{"compound": "aqueous [Cu(HSO4)(H2O)5]⁺", "system": "octahedral, doublet, ligand bound by 1 sulfuryl O, protonated at sulfuryl O; ligand, in any protonation state: sulfate", "method": "B3LYP-D4/C-PCM with no outer waters", "bond length from Cu to the ligand's sulfuryl O [Å]": 2.013, "d_min(Cu–OH2) [Å]": 2.005, "longest Cu–water bond distance [Å]": 2.454}